| compound | system | theory | remark | result |
|---|---|---|---|---|
| H-covered Si(001)-2×1 | reaction BCl3(g) + H* → BCl2* + HCl(g) (exchange with a surface group; the two bonds swap partners) at a surface Si atom, 2.36 nm² cell | r2SCAN+rVV10 | not checked against measurements | activation barrier (from the adsorbed state) 1.45 eV; transition-state energy (relative to the separated reactants) 1.19 eV; reverse barrier (from the adsorbed products) 0.79 eV; overall barrier (largest rise from any state to a later one, desorption included) 1.45 eV |
| native copper oxide modeled as Cu2O(100) with 5.6 bridging OH nm⁻² | reaction O-H* + CoCp2 → O-Co(C5H5)* + CpH (CoCp2 = bis(cyclopentadienyl)cobalt), 1.43 nm² cell | optB88-vdW//r2SCAN+rVV10 | r2SCAN+rVV10 missed its lab check on barriers; a spin crossing wasn't calculated | activation barrier (from the adsorbed state) 1.26 eV; transition-state energy (relative to the separated reactants) 0.46 eV |
| low-cristobalite SiO2(101) with 4.9 single silanol groups per square nanometre | reaction O-WF5* + H2O + H2O → O-WF4(OH)* + HF + H2O (co-reactant's ligand exchange; following O-H* + WF6 → O-WF5* + HF; the grafted W is bonded to one O of the surface), 1.63 nm² cell | rev-vdW-DF2//r2SCAN+rVV10 | r2SCAN+rVV10 missed its lab check on barriers | activation barrier (from the adsorbed state) 0.88 eV; transition-state energy (relative to the separated reactants) -0.44 eV; reverse barrier (from the adsorbed products) 0.87 eV; overall barrier (largest rise from any state to a later one, desorption included) 1.38 eV |
| hydrogenated amorphous silicon carbonitride (SiCN:H) with 39% H (modelled as Si36N22C28H54) | reaction Si-CH3 + CH3OH → Si-OCH3 + CH4 of one molecule with one Si-CH3 bond, at the bond with the lowest transition state found | r2SCAN on r2SCAN+rVV10 geometries | barely checked against measurements; the glass is a bond-switching model; probably about 0.2 eV too low, to judge by coupled cluster on molecules | activation barrier (from the molecule's lowest state beside the bond) 1.73 eV |